First-principles data

| Crystal | Space group | System | Theory | Remark | Isotropic HFCC for lanthanum-139 [MHz] | Axial component T of the ¹³⁹La A-tensor (A∥ = a_iso + 2T) [MHz] |
|---|---|---|---|---|---|---|
| hexagonal La2O3 | P-3m1 | F on O's site next to a vacancy of O, charge -1, spin 1, on the O site with 6 La at a mean 2.73 Å and the O site with 4 La at a mean 2.39 Å, about Cs symmetry, nucleus: La with 6 O at 2.41 to 3.04 Å, with the most spin | HSE06 | hardly checked against measurements for such a metal; the orbital term is left out, and may be large; the isotropic part lacks core polarization | 149 | 6.64 |